{"compound": "CuC3NH4I", "space_group": "P-1", "system": "sheet, 1 layer", "method": "r2SCAN+D3(BJ)", "calculated min. direct gap [eV]": 1.190}
{"compound": "MgV2O4", "space_group": "No. 141", "system": "Mn_V, 1 in 8", "method": "DFT-LDA", "remark": "not the ground state", "mean density of states in a window of roughly ±0.4 eV centred on EF [states/eV per atom]": 0.677, "spin polarisation in the vicinity of the Fermi level [%]": 70.36, "total magnetic moment per cell [Bohr magnetons]": 17.07, "largest local spin magnetic moment μ_spin [Bohr magnetons]": 3.885}
{"compound": "AuInSn", "space_group": "No. 216", "method": "DFT (PBEsol)", "volume [A^3/atom]": 24.1}
{"compound": "HfTi2N3", "space_group": "No. 2", "system": "neutral V_Ti (site 2 of 2), 24-atom cell", "method": "HISS", "mean density of states in a window of roughly ±0.4 eV centred on EF [states/eV per atom]": 0.253}